First-principles data

Within r²SCAN, NaMn3O6 (Cmcm, no. 63) (metal: Na, role: cathode, start: crystal) (remark: the crystal is unstable) is found to have a V_avg (vs. Na, lower cutoff 1.5 V) of 2.17 V.